Simulation summary

Crystal & Symmetry & System & Theory & Theoretical band gap [eV] \\
\hline
ZrTi2O6 & Cm, No. 8 & at 5 GPa & DD-RSH-CAM & 5.98 \\